rev-vdW-DF2 gives monoclinic I6Se2Sn5 in No. 12 (keeping the Pb5Se2I6 lattice) an electron effective mass of 0.45 electron masses.

HLE17 gives tetragonal AuIn5Sc in No. 123 (-2% axial strain in the [001] direction) a density of states within about 0.2 eV of the Fermi level of 0.486 states/eV per atom.

r2SCAN meta-GGA predicts that orthorhombic B6NP5 in No. 25 (+1.5% isotropic strain within the (001) plane) has an onset of strong absorption (10 per μm) of 3.722 eV, a reflectance at 589 nm of 26.49 %, a refractive index at 589 nm of 3.120, an extinction coefficient at 589 nm of 0.042, a refractive index at 193 nm of 3.940 and an extinction coefficient at 193 nm of 3.073.

DFT (PBEsol) predicts that tetragonal Cs4CuKO2Se in No. 123 has an electron effective mass of 0.46 electron masses.

rev-vdW-DF2 gives monoclinic O in No. 12 (P = 6 GPa) a volume of 9.6 Å³ per atom.

HISS gives orthorhombic MoNi2Ru3 in No. 38 (+1% axial strain in the [100] direction) a computed band gap of 0.00 eV.

HSE06 hybrid DFT predicts that monoclinic Ca2O8V3 in No. 12 (+1.5% isotropic strain within the (001) plane) has a longest distance from Ca to its first shell of neighbours of 2.460 Å and a strain normal to the (001) plane of -1.325 %.

HSE06+D3 gives monoclinic SbSe2 in No. 12 (+3% isotropic strain within the (001) plane) a lattice constant a of 11.67 Å, a lattice constant b of 4.144 Å, a lattice constant c of 7.985 Å, a density of 5.204 g/cm³, a mean distance to the nearest neighbour of 2.495 Å and a shortest distance from Sb to its first shell of neighbours of 2.562 Å.

rVV10 gives Fe4IrCoGe2 in P-4m2 a computed band gap of 0.00 eV.

rev-vdW-DF2 gives trigonal As2Br2MoW in No. 156 (+2% isotropic strain within the (0001) plane) a hole mass (harmonic mean over directions) of 4.689 m_e, an energy relative to the unstrained cell of 8.658 meV/atom and a mean in-plane stress, positive in tension of 3.398 GPa.

r2SCAN meta-GGA gives orthorhombic Pb3Se2Te2Zn in No. 65 a volume of 29.6 Å³ per atom.

DFT (PBEsol) predicts that orthorhombic Bi2Co3Cu3 in No. 38 has a volume of 14.7 Å³ per atom.

HSE06 hybrid DFT predicts that tetragonal AlCrF6 in No. 123 (parallel spins) has a computed band gap of 4.53 eV.

HSE06 hybrid DFT gives Rb2SnClBr5 in I4mm a lattice constant a of 7.668 Å, a lattice constant c of 10.77 Å, a density of 3.800 g/cm³ and a mean distance to the nearest neighbour of 2.843 Å.

r2SCAN-L gives orthorhombic Ba5O14SrTi4 in No. 38 (P = 4.5 GPa) an electron effective mass of 0.67 electron masses.

HSE06 hybrid DFT predicts that Hf8NiAu3 in P4/mmm has a computed band gap of 0.00 eV.